Crystal  Case  Method  Remark  Initial-state ΔBE(Zn 1s) vs. the Zn mean in the defect-free film [eV]  Initial-state zinc 1s core-electron binding energy minus that of the same atom without the defect [eV]
amorphous In-Zn oxide (In:Zn = 1:2)  Zn atom (bonded to 5 O; 3.75 Å from the defect) at interstitial H (charge -1; as a hydroxyl; nearest metals Zn at 2.2 Å, Zn at 2.5 Å, Zn at 2.6 Å, In at 2.8 Å and In at 2.9 Å)  r2SCAN meta-GGA  not checked against measurements; a learned potential made the glass; it may ionize in a larger cell; metals trap two of the electrons, and in HSE06 such forms are almost never as stable as charge +1; without the cell's charged background, about 0.2 eV higher per unit of positive charge; with the core hole its sign may differ  -0.02  0.03